Calculated properties

compound & symmetry & method & cell volume per atom [Å³/atom] \\
\hline
Tb4Y6Te15 & C2/m & r2SCAN+D4 & 35.0 \\